Compound & System & Functional & Remark & ⁶⁷Zn NQCC (C_Q) [MHz] \\
\hline
a-InGaZnO$_4$ obtained at a quenching rate of 3 K ps⁻¹ & Zn atom (bonded to 4 O at 1.91 to 1.98 Å), defect-free, quenched sample 8 & r2SCAN with semicore states & such values missed their lab check; a learned potential made the glass & 16.9 \\